DFT results

Task: estimate the DFT (LDA) result for the (11-20) surface of CoAg (space group P-6m2) (9.2 Å film).
Answer: average nearest-neighbor distance 2.417 Å, vertical distance between the film's topmost and bottommost nuclei 8.389 Å and min. internuclear distance 2.191 Å